Computed values

Formula  Space group  System  Functional  Result
Hf1 Pd1 Si1  P31m  neutral silicon-site vacancy (V_{Si}) (next to 3 Hf and 6 Pd), pure-element reservoirs, 27-atom supercell  DFT-r2SCAN  formation energy 1.6 eV
S2 Sn1 Sr1  Pmn21  (100) surface, 10.4 Å thick layer  HSE12  calculated band gap 1.2 eV
Cu3 Nb1 S2 Te2  Cmm2  sulfur-site phosphorus (P_{S}), 1 out of 8  SevenNet-0 (machine-learned potential)  substitution energy 1.1 eV
Mo4Cr3  Cmmm  Pb substituting for Mo (14-fold site), 1 in 16  DFT-HSE06  density of states within about 0.4 eV of the Fermi level 0.603 states/eV per atom